DFT results

Q: What does DFT-r2SCAN give for P_Si-O_i in beta-trisilicon tetranitride (P63/m) (q = 0, point group Cs)?
A: The O-P bond distance at the defect site is 1.485 Å and the total spin moment m_spin is 1 Bohr magnetons.

Task: estimate the r2SCAN+rVV10 result for an O atom (bonded to P of the surface; accepting an H bond from O) of reacted H2O2 (split into O (on P) and H2O (on In)) on clean (110) surface of InP (surface coverage 0.68 nm⁻²) (remark: other products may be lower).
Answer: distance from adsorbate O to the bonded surface P atom 1.54 Å, H···acceptor distance of the hydrogen bond accepted from O 1.55 Å and height relative to the topmost heavy atom of the surface before adsorption 0.9 Å